We ran DFT-r2SCAN on Be2GaPTe2 (Imm2) (no spin) and found that its compression modulus is 66 GPa. When NiSc6SnTe (P-6) is calculated with DFT-PBE, the density is 4.83 g/cm^3, the E_compound − E_competing phases is 15 meV/atom, the atomization energy per atom is 4.49 eV per atom and the D(EF) is 1.41 per eV per atom. We ran DFT-r2SCAN on lithium metaborate (Pmc21) and found that its formation energy is -2.49 eV per atom. Experiment gives LiBO2 (P21/c) a formation enthalpy of -246.7 kcal/mol (298 K). When Na2BaS2 (P-3m1) is calculated with DFT-r2SCAN, the net magnetic moment μ is 0.00 μ_B/atom.